DFT results

Task: estimate the DFT (r2SCAN) result for ordered NaCd0.5Zn0.5F3 (P21/c).
Answer: density 4.43 g/cm³ and cohesive energy 3.70 eV/atom

Q: What does DFT (PBEsol) give for HfZrGa (P63/mmc)?
A: The net magnetic moment is 0.00 μB per atom.